[LDA on r2SCAN+rVV10 geometries] wurtzite Al0.67Sc0.33N(0001) capacitor with Ru(0001) electrodes under short-circuit boundary conditions, 8 cation planes thick, ordered alloy with zigzag chains of the rarer cation, hcp Ru strained to fit the film, abrupt single-domain model, with 1/3 N removed for each outermost cation at its top interface, polarized toward the top interface (remark: not checked against measurements; includes any change in the interface's reconstruction): energy change from the stoichiometric interface (relative to N2 at 0 K, uncorrected) = 2.91 eV per N removed
[r2SCAN+rVV10] shorted thin-film capacitor of wurtzite-structured AlN(0001) with Ti-terminated TiN(111) as top and bottom electrodes, 8 cation planes thick, rock-salt TiN strained to fit the film, abrupt single-domain model, with 1/3 N removed for each outermost cation at its top interface, polarized away from the top interface (remark: not checked against measurements; includes any change in the interface's reconstruction): energy change from the stoichiometric interface (relative to N2 at 0 K, uncorrected) = 4.12 eV per N removed